Simulation summary

When a Ba dopant on a Zr site in baddeleyite (zirconia) (charge -1, spin 1/2, about C1 symmetry, nucleus: Zr with 7 O at 2.01 to 2.74 Å, 2.74 Å from the atom with the most spin) is calculated with DD-PBE0 on HSE06 geometries (remark: this charge is never the stable one; the isotropic part is numerically unsure by about 3 MHz; the isotropic part lacks core polarization), the isotropic hyperfine parameter a for zirconium-91 is 9.21 MHz.
We ran PBEsol on HSE06 geometries on a H interstitial complexed with a Ta dopant on a Hf site in ordered Hf<sub>0.5</sub>Zr<sub>0.5</sub>O<sub>2</sub> (Pc, #7) (polar orthorhombic phase, Hf and Zr in alternate (001) planes, charge +1, spin 1/2, about C1 symmetry, nucleus: Zr with 7 O at 2.04 to 2.25 Å, 3.46 Å from the atom with the most spin) (remark: hardly checked against measurements for such a metal; this charge is never the stable one; the isotropic part is numerically unsure by about 3 MHz; the isotropic part lacks core polarization) and found that its isotropic hyperfine parameter a for zirconium-91 is -11.5 MHz.
When F on O's site next to N on O's site in ZrSiO4 (I41/amd) (charge +1, spin 1/2, about Cs symmetry, nucleus: Zr with 6 O at 2.05 to 2.25 Å, 1 N at 2.30 Å and 1 F at 2.34 Å, 2.3 Å from the atom with the most spin) is calculated with PBEsol on HSE06 geometries (remark: the isotropic part is numerically unsure by about 3 MHz; the isotropic part lacks core polarization), the isotropic hyperfine parameter a for zirconium-91 is 7.02 MHz.